Calculations on an O atom (bonded to 1 In, 1 Ga and 1 Zn; 3.54 Å from the defect) at an O vacancy holding one H (charge +1; as H on metal; the missing O was bonded to 2 In and 1 Ga; nearest metals Ga at 1.8 Å, In at 2.2 Å, In at 3.0 Å, Ga at 3.7 Å and Ga at 3.7 Å) in amorphous-phase InGaZnO₄ with LAK on r2SCAN geometries (remark: such values missed their lab check; a learned potential made the glass) yield a ¹⁷O quadrupolar coupling constant C_Q of 5.25 MHz.